Simulation summary

[GGA-PBEsol] NaCu2PSe2S2 (space group Fmm2, No. 42): shear sound speed (polycrystalline) = 1.988 km s⁻¹, θD^el = 245.9 K